Simulation summary

At the hybrid DFT (HSE06) level, YSc$_2$N$_3$ (space group Cmcm) shows a calculated band-gap energy of 1.53 eV.
According to DFT (r2SCAN), CsSnSb (space group C2/m) has a minimum distance between any two atoms of 2.931 Å.